DFT results

| Compound | Symmetry | Case | Functional | Result |
|---|---|---|---|---|
| Co2Ge (dicobalt germanide) | - | (100)-cut slab, about 7 Å thick | DFT-PBEsol | cell length a 3.769 angstrom; b 7.129 angstrom; nearest-neighbor distance averaged over all atoms 2.313 angstrom; thickness excluding van der Waals radii 6.244 angstrom |
| NaTeAsO5 | P-1, #2 | - | hybrid DFT (HSE06) | calculated band gap Eg 4.63 eV |